Computed values

* BiRuF6 (R-3): r²SCAN elastic constant C11 34.6 GPa, elastic constant C12 4.5 GPa, elastic constant C13 21.9 GPa, elastic constant C33 53.4 GPa, elastic constant C44 31.1 GPa, elastic constant C14 -14.6 GPa